Within r2SCAN, SnScF7 [P21] (remark: without LO-TO splitting) is found to have a highest zone-center phonon of 650 cm⁻¹.

CdCa2Sb2 [Pnma] was studied in r2SCAN+rVV10 (remark: without LO-TO splitting), where its highest zone-center phonon equals 236 cm⁻¹.

Within r2SCAN, AgYS2 [P3m1] (remark: without LO-TO splitting) is found to have a highest zone-center phonon of 320 cm⁻¹.

Within r2SCAN, Gd2GeO5 [C2/c] (remark: without LO-TO splitting) is found to have a highest zone-center phonon of 809 cm⁻¹.

Within r2SCAN+rVV10, KYS2 [R-3m] (remark: without LO-TO splitting) is found to have a highest zone-center phonon of 277 cm⁻¹.

C2H6N4O4PRb [Fdd2] was studied in r2SCAN+rVV10 (remark: without LO-TO splitting), where its highest zone-center phonon equals 3563 cm⁻¹.

Within r2SCAN+rVV10, cotunnite-type barium bromide chloride (remark: without LO-TO splitting) is found to have a highest zone-center phonon of 164 cm⁻¹.

Within PBEsol+U, Yb2Ba3O5Te [P4/mmm] (remark: has imaginary modes; without LO-TO splitting) is found to have a highest zone-center phonon of 681 cm⁻¹.

Na2Co(SeO4)2·2H2O [P-1] was studied in r2SCAN+U (remark: without LO-TO splitting), where its highest zone-center phonon equals 3408 cm⁻¹.

RaZnAsF [P4/nmm] was studied in r2SCAN (remark: without LO-TO splitting), where its highest zone-center phonon equals 268 cm⁻¹.

WV2O6 [P42/mnm] was studied in r2SCAN+U (remark: without LO-TO splitting), where its highest zone-center phonon equals 843 cm⁻¹.

Within r2SCAN, SrRuSbO6 [P312] (remark: without LO-TO splitting) is found to have a highest zone-center phonon of 674 cm⁻¹.